Task: estimate the r²SCAN with HSE06 band edges result for antisite zinc on the aluminum sublattice in zinc aluminum oxide (ZnAl₁₀O₁₆) [R3m, No. 160] (site 3a at 0 0 0.62) (remark: further charges may be stable).
Answer: (0/-) charge transition level above the VBM 1.29 eV and (0/-) charge transition level below the CBM 5.11 eV

Q: What does HSE give for antisite carbon on the sulfur sublattice in B₂CS [I4̄2d, No. 122] (remark: further charges may be stable)?
A: The (0/-) charge transition level above the VBM is 0.46 eV, the (0/-) charge transition level below the CBM is 1.76 eV, the (-/2-) charge transition level above the VBM is 0.59 eV and the (-/2-) charge transition level below the CBM is 1.63 eV.